First-principles data

compound; space group; system; functional; remark; result
amorphous In-Ga-Zn-O (In:Ga:Zn = 2:1:1); -; "O atom (neighbours Zn at 1.94 Å (which has 4 O), In at 2.05 Å (4 O), In at 2.12 Å (5 O); 2.82 Å from the defect) at an O vacancy with one H 3.2 Å away (charge 0; as H on metal; the missing O was bonded to 2 Ga and 1 Zn; the metals nearest to the vacant site are Ga at 1.8 Å, In at 1.9 Å, Zn at 1.9 Å, Ga at 3.2 Å and Ga at 3.3 Å)"; HSE06 on r²SCAN geometries; "not checked against measurements; a learned potential made the glass; this form is never the stable one in HSE06"; "one-third of the trace of the ¹⁷O hyperfine tensor -69.0 MHz; smallest-magnitude principal value of the ¹⁷O hyperfine tensor -52.0 MHz; intermediate-magnitude principal value of the ¹⁷O hyperfine tensor -52.0 MHz; largest-magnitude principal value of the ¹⁷O hyperfine tensor -102 MHz"
hydroxylated (101) face of α-cristobalite SiO2 with 4.9 OH nm⁻² present as single silanols; -; band of the O-H stretch of weakly hydrogen-bonded OH bonded to Ru and Si (one mode per cell) at the reacting site after the step O-H* + Ru(EtCp)(dmpd) → O-Ru(dmpd)* + EtCpH (dmpd = 2,4-dimethylpentadienyl), lateral cell size 1.6 nm²; r²SCAN+rVV10; "not checked against measurements; the product may have lower forms"; out-of-plane IR intensity per cell 4.1 km/mol
non-crystalline In-Ga oxide of metal composition In:Ga = 2:1; -; "O atom (bonded to 3 In; 3.85 Å from the defect) at interstitial H (charge -1; as a hydroxyl; nearest metals Ga at 2.4 Å, In at 2.6 Å, Ga at 2.8 Å, In at 3.0 Å and In at 3.1 Å)"; r2SCAN; "not checked against measurements; a learned potential made the glass; metals trap two of the electrons, and in HSE06 such forms are almost never as stable as charge +1; without the cell's charged background, about 0.2 eV higher per unit of positive charge; with the core hole its sign may differ"; "ΔE_B(O 1s, initial state) with respect to the pristine-film O average -0.77 eV; initial-state O 1s core-level shift (CLS) from the same atom's binding energy in the pristine structure -0.10 eV"
amorphous In-Ga-Zn-O (In:Ga:Zn = 2:1:3); -; "Zn atom (bonded to 4 O; 2.78 Å from the defect) at an O vacancy holding one H (charge +1; as H on metal; the missing O was bonded to 3 In and 1 Zn; nearest metals In at 2.0 Å, Zn at 2.3 Å, In at 2.4 Å, In at 2.5 Å and Zn at 2.8 Å)"; HSE06 on r²SCAN geometries; "such values missed their lab check; a learned potential made the glass"; ⁶⁷Zn quadrupole coupling C_Q (eQV_zz/h) 21.5 MHz
Pt2Al3; P-3m1; C at a vacancy of Pt near Pt on Al's site, one Al(2d) atom replaced; LAK + defect scattering theory; "not checked against measurements; less reliable, as a host atom has left its site"; direction-averaged residual resistivity per atomic percent in the dilute limit 58.9 μΩ cm per at.%
the reaction HF* → F* + H* on Rh(100); -; -; harmonic transition-state theory on RPBE//rev-vdW-DF2; -; "decadic logarithm of the forward rate coefficient in s⁻¹ at 200 °C 6.3; decadic logarithm of the forward rate coefficient in s⁻¹ at 300 °C 7.2; decadic logarithm of the forward rate coefficient in s⁻¹ at 400 °C 7.8; lg(k_rev/s⁻¹) at 300 °C, site-normalised, unit coverages 6.7; log₁₀ of the surface reaction probability per collision from the gas phase at 300 °C -6.0"
reaction MoCp(CO)2(NO)* → Mo(cyclo[CCHCHCHCH])(CO)2(NO)* + H* on Mo(110) precovered with 11.4 O per nm²; -; simulation cell of 1.75 nm² in the surface plane; optB88-vdW//rev-vdW-DF2; "the same calculation in rev-vdW-DF2 missed its lab check on clean surfaces' barriers; the layer rearranges into a higher form than its reference, and a lower one may exist; the layer has a lower arrangement that the search missed"; forward barrier E_a,fwd, referenced to the adsorbed reactant 1.40 eV
MgZnO2 (Pmc21) with Si on 3.12% of the Zn sites (6.6×10²⁰ cm⁻³); -; ordered alloy, periodic array of neutral dopants, at the undoped r2SCAN lattice, no spin-orbit coupling; r2SCAN; the same calculation in HSE06 missed its lab check; "computed E_g(charged) − E_g(neutral) for the undoped host with as many extra electrons in jellium -0.030 eV; increase in the absorption threshold energy on adding the same number of electrons to the undoped host in jellium 1.085 eV; optical mass m_opt with the donors replaced by host atoms and jellium at the same free-electron count 0.504 mₑ; unscreened plasma frequency of the undoped host with the same number of electrons in a jellium background 1.90 eV"
Zn0.67Mg0.33O (wurtzite), Si content 2.08% of cation sites, compensating cation vacancies 2.08% of cation sites; -; zero stress, one Zn30Mg16SiO48 special quasirandom structure (SQS); HSE06 on r²SCAN+rVV10 geometries; this method missed its lab check; computed bandgap (counting any defect levels) 2.75 eV
brookite TiO2(111) (Pbca, free-standing slab, 4 cation layers); -; H2O adsorbed on both surfaces at 7 per 74 Å² each, indexed to lattice parameters 9.2, 5.4 and 5.1 Å; r²SCAN on r²SCAN+rVV10 geometries; "not checked against measurements; these methods wrongly put other TiO2 phases below rutile"; "total energy minus the energies of bulk rutile (P42/mnm) and isolated H2O at 0 K -161.7 meV per cation; total energy of the uncleaved crystal relative to that of bulk rutile (space group P42/mnm) -28.7 meV per cation"
the aqueous cleavage of the Ge-Ge bond of Ge(GeH3)3-GeH3 (a cluster model of germanium) by water (helped by H3PO4); -; 3 further explicit waters, etchant at 1 mol/L, direct path with no adduct; r²SCAN-D4/SMD//B3LYP-D4; "this method missed its lab check; in ωB97M-V/SMD it lies below a neighboring minimum, so is no barrier from that side"; relative Gibbs energy of TS2 (hydrogen transfer, 25 °C, separated reactants as zero) 150.6 kJ/mol
otherwise H-covered 4H-SiC(11-20); -; reaction H(g) + CH3* → CH4(g) (abstraction by a radical) at a surface Si atom, a neighbouring C bears H, 1.07 nm² cell; transition-state theory on rev-vdW-DF2//r²SCAN+rVV10; r2SCAN+rVV10 missed its lab check on barriers; "lg(r/s⁻¹) per free surface site, gas → TS, 1 Torr, 1100 °C 2.9; lg(r/s⁻¹) per free surface site, gas → TS, 1 Torr, 1350 °C 3.3; lg(r/s⁻¹) per free surface site, gas → TS, 1 Torr, 1600 °C 3.6"